Simulation summary

crystal  space group  case  functional  result
W$_{3}$NbSe$_{8}$  Pmm2  -1% uniaxial strain along [100]  r2SCAN+D3(BJ)  density of states within about 0.4 eV of the Fermi energy 0.242 states/eV per atom; ΔE vs. the undeformed cell 1.237 meV/atom; uniaxial stress σ (positive in tension) -1.890 GPa
ordered In$_{0.2}$Ga$_{0.8}$N  R3m  -  optB88-vdW  effective mass of electrons 0.10 mₑ
WVS2Se2  P3m1  -  r2SCAN+rVV10  magnetic moment 0.15 μB/atom
NbTaPdS$_{6}$  Cm  +0.75% uniaxial strain along [010]  vdW-DF2  density of states within about 0.2 eV of the Fermi energy 0.142 states/eV per atom